Computed values

rhombohedral Mn₂Bi₂S₅ [R-3m]
functional: DFT-r2SCAN
mean atomic volume: 25.0 Å3/atom

orthorhombic NbGaBr₈ [Pmmn]
functional: r²SCAN+rVV10
mean atomic volume: 31.8 Å3/atom

BaCrCl4 [I4/mcm]
functional: r²SCAN+rVV10
formation energy: -2.20 eV atom⁻¹

orthorhombic HgHo₃N [Cmcm]
functional: DFT-r2SCAN
remark: 4f moments left out
maximum local magnetic moment: 0.09 Bohr magnetons
μ_0M_s: 0.08 T
magnitude of the spin polarization at the Fermi level: 33 %
energy change from FM to the most stable non-FM ordering: 34 meV per magnetic atom

trigonal Ir₂YK₃O₉ [P-3m1]
functional: DFT-r2SCAN
energy change from FM to the most stable non-FM ordering: -199 meV per magnetic atom

Cs5CuAs2 [R-3m]
functional: DD-r²SCANH with spin-orbit coupling
computed band gap Eg: 1.79 eV

monoclinic GaSrLiN₂ [P2/m]
functional: DFT-r2SCAN
crystallographic density Dx: 4.93 g/cm³
cohesive energy (E_coh): 3.86 eV atom⁻¹
observed: GaSrLiN2 (monoclinic): density = 4.914 g/cm³ (173 K, calculated from X-ray cell)

La2BNI2 [Cm]
functional: r²SCAN+rVV10
mean atomic volume: 28.9 Å3/atom